Simulation summary

- cesium magnesium tin chloride (Cs3Mg2SnCl9) (P-3m1): r²SCAN+rVV10 nearest-neighbour bond length d(Mg–Cl) 2.50 angstrom, nearest-neighbour bond length d(Sn–Cl) 2.78 angstrom, nearest-neighbour bond length d(Cs–Cl) 3.64 angstrom
- V2Cr2Al (C2/m): r²SCAN nearest-neighbour bond length d(V–Cr) 2.57 angstrom, nearest-neighbour spacing d(Al–Al) 2.60 angstrom